DFT results

formula & case & functional & remark & harmonic wavenumber [1/cm] & harmonic vibrational frequency upon H-to-D isotopic substitution [1/cm] \\
\hline
α-cristobalite SiO2(101) with 4.9 single silanols per nm² & band of the rock of CH2 bonded to two C (the lower in wavenumber of 2 such; one mode per cell) at the reacting site after the step Ru(chd)(CO)3 → Ru(chd)(CO)2* + CO (chd = 1,3-cyclohexadiene), 1.6 nm² cell & r2SCAN+rVV10 & such values missed their lab check in r2SCAN+rVV10; the product may have lower forms & 816 & 627 \\